DFT results

amorphous Si3N4 with 4.3 NH2 and 4.3 NH per nm², Hf(NO3)4 adsorbed on a full inhibitor layer of acetic acid (bound by AcOH + NH2* → C2H3O2* + NH3; 4.3 per nm²), less one molecule per cell,, 1.16 nm² cell
functional: r2SCAN+rVV10
remark: not checked against measurements; one patch of a glass that a learned potential made; the slab has a lower form
energy of molecular adsorption, with negative values meaning bound: -1.47 eV

dissociation of adsorbed CCHCCHCHO into adsorbed CCHCCHCO and H on Ru(0001)
functional: RPBE//rev-vdW-DF2
remark: not checked against measurements
reaction energy with each species adsorbed separately: -0.28 eV

a-InGaZnO4 at a low density of 4.75 g/cm³, O atom (neighbours Ga at 1.81 Å (which has 4 O), Zn at 2.03 Å (4 O), In at 2.12 Å (4 O); 3.02 Å from the defect) at an O vacancy holding one H (charge +1; as H on metal; the missing O was bonded to 1 In and 2 Ga; nearest metals In at 2.0 Å, Ga at 2.7 Å, Ga at 2.9 Å, Zn at 3.2 Å and Zn at 3.3 Å)
functional: HSE06 on r2SCAN geometries
remark: such values missed their lab check; a learned potential made the glass; includes a lasting rearrangement of the glass
C_Q(¹⁷O): 5.47 MHz
EFG asymmetry parameter η: 0.32

monoclinic zirconium oxide, S atom occupying an O lattice site (SO), 4e site, 3×Zr + 1×O coordination, d_avg = 2.21 Å, μi = μi(pure element)
functional: HSE06 hybrid DFT
remark: not checked against measurements
defect formation energy with EF halfway between the VBM and CBM: 4.82 eV
favored charge state for the Fermi level at the gap center: 0.00 e
formation energy E_f of the defect with charge +4 for a Fermi level at the top of the valence band: -2.79 eV
formation energy E_f of the defect with charge +2 for a Fermi level at the top of the valence band: 0.45 eV
formation energy E_f of the defect with charge 0 for a Fermi level at the top of the valence band: 4.82 eV
formation energy E_f of the defect with charge -2 for a Fermi level at the top of the valence band: 15.33 eV

Au–Hg pair (neutral atoms, isolated), lowest-energy electronic state found
functional: scalar-relativistic r2SCAN
highest occupied one-electron energy level at an internuclear separation of 0.45 Å: -4.05 eV
highest occupied one-electron energy level at an internuclear separation of 0.5 Å: -4.20 eV
highest occupied one-electron energy level at an internuclear separation of 0.6 Å: -1.99 eV
highest occupied one-electron energy level at an internuclear separation of 0.7 Å: -2.25 eV
highest occupied one-electron energy level at an internuclear separation of 0.8 Å: -2.92 eV
highest occupied one-electron energy level at an internuclear separation of 0.9 Å: -4.18 eV

α-cristobalite SiO2(101) surface with 4.9 single silanol groups/nm², reaction O-SiH(NMe2)2* + NH2 → O-Si(NMe2)2* + NH3 (hydrogen abstraction by a radical; following O-H* + SiH(NMe2)3 → O-SiH(NMe2)2* + HNMe2; the grafted Si is bonded to one O of the surface), computational cell spanning 1.63 nm^2
functional: transition-state theory on HSE06-D3(BJ)//r2SCAN+rVV10 with a ωB97M-V cluster correction
remark: not checked against measurements; depends by tenths of an eV on whether the radical is hydrogen-bonded; depends on whether the radical takes a hydrogen bond
log10 of the rate constant (s⁻¹) for reaction from the adsorbed state at 300 °C: 10.8
log10 of the rate constant (s⁻¹) for reaction from the adsorbed state at 400 °C: 11.0

clean (0001) facet of Co, bis(ethylcyclopentadienyl)ruthenium adsorbed, 0.84 nm² periodic slab model
functional: RPBE//r2SCAN+rVV10
remark: not checked against measurements; a lower, reacted state exists; crowded by its periodic images
energy of molecular adsorption, with negative values meaning bound: 0.81 eV

Ti(OiPr)4 adsorbed on hydroxylated monoclinic HfO2(-111), with 2.3 terminal OH and 2.3 bridging OH per nm², not dissociated, surface concentration 0.57E14 cm-2
functional: r2SCAN+rVV10
E_def,surf: 1.25 eV
energy cost of distorting the adsorbate from its free geometry to its adsorbed geometry: 2.02 eV
interaction energy of adsorbate and substrate frozen in their adsorbed geometries: -6.66 eV
nonlocal dispersion contribution to the adsorption energy: -1.20 eV

diamond cubic Si in Fd-3m, interstitial Si, charge -1, spin 1/2, about C2v symmetry, nucleus: Si with 4 Si at 2.35 to 2.37 Å, 5.25 Å from the atom with the most spin, mean of 4 alike
functional: PBEsol on HSE06 geometries
remark: probably depends on the cell's size; sensitive to the k-mesh; rough, as it's sensitive to the k-mesh; the isotropic part lacks core polarization
Fermi-contact hyperfine coupling a for silicon-29: -2.10 MHz
²⁹Si anisotropic hyperfine parameter b (with A∥ = a + 2b): -1.24 MHz

SrSnO3 with the perovskite structure, -1% biaxially strained (001) film, P21/m structure, pseudo-cubic axes a ≤ b, single-domain fixed-strain response at 0 K
functional: DFT-LDA
remark: not checked against measurements
mean static dielectric constant ε0: 15.5
static out-of-plane permittivity: 16.1
a-axis static dielectric constant: 14.6
total (electronic + ionic) dielectric constant along b: 15.8
static εr along c: 16.2

amorphous oxide with a metal composition of In:Ga:Zn = 3:1:2, O atom (bonded to 3 In and 1 Zn at 2.09 to 2.31 Å), pristine, quenched model 7
functional: r2SCAN meta-GGA
remark: such values missed their lab check; a learned potential made the glass
C_Q(¹⁷O): -2.16 MHz
EFG asymmetry parameter η: 0.58

Cl⁻ production by DEA to gas-phase InCl3 with InCl2 as the neutral fragment
functional: ωB97M-V//ωB97X-D3(BJ)
remark: not checked against measurements
thermochemical threshold Eth(0 K): 0.10 eV

non-crystalline TiO2, one He atom, bottleneck geometry for a single cell: centre to nearest atom of the empty glass 1.63 Å, ring composition 5 Ti and 5 O, shortest guest–glass separation He···O 2.17 Å
functional: r2SCAN on r2SCAN+rVV10 geometries
remark: not checked against measurements; a learned potential made the glass; bonds of the glass change
percolation barrier for permeation through the glass, measured from the free gas: 0.99 eV
diffusion energy barrier ΔE_diff (top of the easiest pathway through the glass, with the lowest-energy site as zero): 0.91 eV

AlH2Cl* on Al/Ni-terminated NiAl(110)
functional: rev-vdW-DF2
ΔE_ZPE,ads: 0.06 eV
net Bader charge of the adsorbate: -0.05 e
adsorption-induced work function change at a coverage of one adsorbate per 0.94 nm²: 0.42 eV
largest harmonic frequency of the adsorbed species: 1604 1/cm

zinc-blende gallium(III) antimonide in F-43m, Zn atom occupying a Ga lattice site (ZnGa), net charge -1 e
functional: HSE06 hybrid DFT
onsite force constant Φii of the zinc atom along any direction: 6.3 eV/Å²

perovskite SrTiO3, (001) film at +3% biaxial strain, space group Ima2, pseudocubic axes a ≤ b
functional: DFT-LDA
remark: the same calculation in PBEsol on the r2SCAN+rVV10 structure missed its lab check
ε∞,aa: 5.59
high-frequency dielectric constant along b: 5.59
ε∞ along c: 6.02

amorphous Ga2O3 (a-Ga2O3), Ga atom (bonded to 5 O; to 4 O without the defect; 2.91 Å from the defect) at interstitial H (charge -1; as H on metal; nearest metals Ga at 1.5 Å, Ga at 1.9 Å, Ga at 2.9 Å, Ga at 3.2 Å and Ga at 3.3 Å)
functional: r2SCAN meta-GGA
remark: not checked against measurements; a learned potential made the glass; usually not the lowest form at this charge; without the cell's charged background, about 0.2 eV higher per unit of positive charge; with the core hole its sign may differ
initial-state Ga 1s binding energy relative to the average for gallium in the defect-free film: 0.14 eV
Ga 1s binding energy shift without final-state effects, relative to the same atom in the absence of the defect: -0.10 eV

gas-phase dissociative ionization e⁻ + Ti(OMe)3(SMe) → Ti(OMe)2(SMe)⁺ + OCH3 + 2 e⁻
functional: B2GP-PLYP-D3(BJ)//ωB97X-D3(BJ)
remark: not checked against measurements
thermochemical threshold Eth(0 K): 10.73 eV

gas-phase reaction Y(nPr)3 → Y(nPr)2 + nPr
functional: a collision-limit estimate on PBE0-D3(BJ)
remark: not checked against measurements
log10 of an upper bound on the high-pressure rate constant in s⁻¹ at 200 °C: -8.3
log10 of an upper bound on the high-pressure rate constant in s⁻¹ at 300 °C: -3.2
log10 of an upper bound on the high-pressure rate constant in s⁻¹ at 400 °C: 0.3

amorphous oxide with a metal composition of In:Ga:Zn = 5:1:3, O atom (of those within 4 Å) whose 1s level changes most at an O vacancy holding two H (charge 0)
functional: r2SCAN ΔSCF
remark: not checked against measurements; a learned potential made the glass; some sites include a lasting rearrangement of the glass
average O 1s chemical shift from the mean oxygen binding energy in the defect-free film (4 sites): -0.11 eV
lowest O 1s core-level shift among 4 sites, relative to the mean O 1s binding energy of the defect-free film: -0.93 eV
O 1s chemical shift with respect to the average O 1s binding energy in the defect-free film, highest of 4 sites: 0.38 eV
1σ spread of the O 1s core-level binding-energy shift over 4 sites: 0.58 eV

surface decomposition of Ti(CH3)Cl3* to Ti(CH2)Cl3* + H* on the Si termination of TiSi2(111) in the C54 phase
functional: RPBE//rev-vdW-DF2
remark: this method puts whole depositions too far uphill
reaction energy with each species adsorbed separately: 0.35 eV

gas-phase oxidative addition Ir(C2H4)(acac) + Si2H6 → Ir(C2H4)(SiH3)2(acac), acac: acetylacetonate
functional: ωB97X-D3(BJ)
remark: the bond is only partly broken in the product
Si–Si distance of the broken bond in the product: 2.78 Å
Mayer bond order of the broken Si–Si bond in the product: 0.29
distance between the newly bonded Ir and Si atoms in the product: 2.31 Å
Hirshfeld partial charge on Ir in the reaction product: 0.13 e

gas-phase SiH2Cl2 oxidative addition at the rhodium center of [Rh(acac)(CO)] affording [Rh(SiH2Cl)(acac)Cl(CO)], acac: acetylacetonate
functional: PW6B95-D3(BJ)//ωB97X-D3(BJ)
remark: the same calculation in ωB97M-V missed its lab check on activation energies
relative enthalpy ΔH of the singlet TS in step 2 of 2 at 298 K (separated reactants as zero): -89.0 kJ/mol

CO2* on N/Ti-terminated TiN(100)
functional: r2SCAN+rVV10//rev-vdW-DF2
remark: the same calculation in rev-vdW-DF2 missed its lab check
ΔE_ads (negative for stable adsorption): -1.15 eV
ΔE_form with H2O, CH4 and H2 gases as the energy reference: 1.18 eV